DFT-r2SCAN run on beta-trisilicon tetranitride, nearest-neighbor P_Si–P_Si pair, net charge 0 e (remark: such values missed their lab check) finished: initial-state N 1s core-level binding energy shift relative to the pristine crystal for an atom 1.5 Å from the defect center = -1.14 eV, initial-state E_B(defective) − E_B(pristine) for N 1s, averaged over 2 atoms 1.8 Å from the defect center = 0.19 eV, initial-state N 1s core-level binding energy shift relative to the pristine crystal for an atom 2.3 Å from the defect center = 0.29 eV, initial-state N 1s core-level binding energy shift relative to the pristine crystal for an atom 2.6 Å from the defect center = 0.59 eV, silicon 2p initial-state core-level shift (CLS) in binding energy with respect to the pristine crystal, for the one atom with the lower value among 2 inequivalent types 2.9 Å from the center of the defect = -0.42 eV, initial-state Si 2p core-level binding energy shift relative to the pristine crystal, averaged over 2 atoms at 2.9 Å from the defect center (higher value of 2 inequivalent site types at that distance) = 0.08 eV